{"compound": "In3AlO6", "space_group": "R3", "method": "HSE06@PBE", "theoretical band gap [eV]": 3.35}
{"compound": "Mn2Pt3Ni3", "space_group": "P4mm", "method": "DFT-PBE", "net moment [μB/atom]": 1.16}
{"compound": "orthorhombic perovskite SrHfO3", "space_group": "Pnma", "experiment": "a = 4.069 Å (perovskite, on the paper's own axes), density 7.6 g/cm³ (orthorhombic perovskite)", "method": "DFT-PBEsol", "lattice constant a [Å]": 5.766, "lattice constant b [Å]": 8.114, "lattice constant c [Å]": 5.735, "density [g/cm³]": 7.775, "mean distance to the nearest neighbour [Å]": 2.159, "shortest distance from Hf to another atom [Å]": 2.070}
{"compound": "spinel ZnIn2O4", "space_group": "Fd-3m", "method": "HSE06@PBE", "theoretical band gap [eV]": 2.64}